Simulation summary

## Hf2Te5 (R-3m)
r2SCAN+rVV10 results
crystallographic density D$_x$: 7.40 g/cm^3
energy relative to the most stable decomposition products: 213 meV per atom
cohesive energy (E$_{coh}$): 4.33 eV per atom
DOS at the Fermi level: 0.45 per eV per atom

## Ir$_6$In$_2$B (Fm$\bar{3}$m, cubic)
r2SCAN results
crystallographic density D$_x$: 17.59 g/cm^3
energy relative to the most stable decomposition products: 36 meV per atom
cohesive energy (E$_{coh}$): 6.12 eV per atom
DOS at the Fermi level: 0.63 per eV per atom

## BaLaTaVO$_6$ (F$\bar{4}$3m, cubic)
r2SCAN results
average volume per atom: 13.1 Å^3/atom

## NiCo$_3$S$_4$ (R3m, rhombohedral)
r2SCAN+rVV10 results
remark: the magnetic order is undecided
maximum local moment m$_{max}$: 0.44 μB
net magnetization: 0.00 T
absolute spin polarisation at the Fermi level: 0.00 %
min(E$_{non}$-FM) − E$_{FM}$: -2.1 meV per magnetic atom

## Li$_6$SbH$_2$Cl (Fm$\bar{3}$m, cubic)
a learned potential, on a structure that the potential relaxed and DFT didn't results
volume of the MLFF-optimized structure without DFT optimization: 13.38 Å^3/atom
MLFF formation energy E$_{form}$ of the MLFF-optimised structure without DFT re-optimisation: -0.832 eV per atom
MLIP energy above competing phases (MLIP-relaxed structure, no DFT relaxation): 81 meV per atom

## MoMnSi (Pnma, orthorhombic)
r2SCAN results
E$_{form}$: -0.36 eV per atom

## CaCuN (P4$_2$/mmc, tetragonal)
the RPA on formation and cohesion (on r2SCAN's orbitals) results
formation energy in the random phase approximation: -0.58 eV per atom
atomisation energy per atom within the random phase approximation (RPA): 3.77 eV per atom

## MgTiNb$_2$ (P6$_3$/mmc, hexagonal)
r2SCAN results
remark: the magnetic order is undecided
net spin moment: 0.00 Bohr magnetons per atom

## Ta$_5$N$_3$ (P321, trigonal)
r2SCAN results
net spin moment: 0.00 Bohr magnetons per atom

## NaCrTe$_2$ (10$\bar{1}$1) surface (P6$_3$mc, hexagonal)
r2SCAN results
remark: may be polar
specific surface energy: 0.52 J m-2

## Zn$_3$O (P3, trigonal)
r2SCAN results
net spin moment: 0.00 Bohr magnetons per atom

## Y2Ti3B2 (P21/c)
r2SCAN results
crystallographic density D$_x$: 4.54 g/cm^3
energy relative to the most stable decomposition products: 56 meV per atom
cohesive energy (E$_{coh}$): 5.41 eV per atom
DOS at the Fermi level: 0.56 per eV per atom